Computed values

With DFT-PBE, we obtain for Zr3Te2S in R32 (+1.6% biaxial strain in the (0001) plane) a perpendicular strain ε_⊥ along the (0001) normal of -1.240 %.
With DFT-PBEsol, we obtain for lanthanum lutetium oxide in P3m1 a volume of 14.1 Å³ per atom.
Calculations on In2AlGaSe6 in P1 with DFT-PBEsol yield a volume of 26.9 Å³ per atom.
With GFN1-xTB (tight binding), we obtain for chalcopyrite In0.5Ga0.5P (+3% biaxial strain parallel to (001)) a volume of 24.7 Å³ per atom.
With DFT (r2SCAN), we obtain for NaSc2FeO6 in R-3 a density of 3.845 g cm⁻³, a mean nearest-neighbor separation of 1.940 angstrom, a unit-cell parameter a of 5.448 angstrom, a c lattice constant of 13.35 angstrom and a Sc-site bond length averaged over the 3 nearest neighbours of 2.058 angstrom.
Calculations on MnFe2Pt3 in P4/mmm with WC yield a magnetic moment of 1.79 Bohr magnetons per atom.
With DFT (r2SCAN), we obtain for Zr2Nb2CN3 in I4/mmm (at p = 10 GPa) a unit-cell parameter a of 4.483 angstrom, a c lattice constant of 8.946 angstrom, a density of 7.799 g cm⁻³, a mean nearest-neighbor separation of 2.197 angstrom and a Zr-site bond length averaged over the 6 nearest neighbours of 2.240 angstrom.
With DFT-PBE, we obtain for CoCu in Pmm2 a density of states within about 0.2 eV of the Fermi energy of 1.066 states/eV per atom, a spin polarization near the Fermi level of -68.77 % and a maximum spin magnetic moment on a single atom of 1.567 Bohr magnetons.
With revPBE+D3, we obtain for MgHg2SeTe2 in P3m1 a volume of 32.3 Å³ per atom.
Calculations on ordered Zr0.5Ti0.5SSe in Pm (+2.4% biaxial strain parallel to (100)) with PBE+D3(BJ) (remark: doubtful) yield a density of states within about 0.2 eV of the Fermi energy of 0.091 states/eV per atom.
Calculations on Au in Fm-3m with MACE-MPA-0 (machine-learned potential) yield a G_H of 19.48 GPa, a Young's modulus (Voigt–Reuss–Hill average) of 55.75 GPa, an elastic stiffness coefficient c11 of 151.0 GPa, an elastic stiffness coefficient c12 of 127.2 GPa and an elastic stiffness coefficient c44 of 27.16 GPa. Measurements on Au (Fm-3m) find a shear modulus of 28 GPa (fcc, polycrystal), a Young's modulus of 81 GPa (fcc, 293 K), a C11 of 186 GPa (single crystal, 298 K, adiabatic), a C12 of 157 GPa (fcc) and a C44 of 42 GPa (fcc, 298 K).
With GLLB-SC, we obtain for BiSbTe3 in P3m1 (at 0.5 GPa) a theoretical band gap of 0.50 eV.
Calculations on ordered W0.75Mo0.25S1.5Te0.5 in Pm (-0.75% biaxial strain parallel to (001)) with PBE+D3(BJ) yield an electron effective mass m* of 0.58 m0.
Calculations on In4AlAs5 in R3m with DFT (LDA) yield a formation energy per atom of -0.27 eV per atom.
Calculations on TaMoS4 in P-6m2 ((0001) biaxial strain, ε_∥ = +1%, ε_⊥ = 0) with PBE+D3(BJ) yield a lowest ω_opt(Γ) (< 0 if imaginary) of 25.95 cm^-1.
Calculations on ZrTi6PtSi8 in Pm (uniaxial [001] strain of +2.25%) with DFT-PBEsol yield a volume of 15.0 Å³ per atom.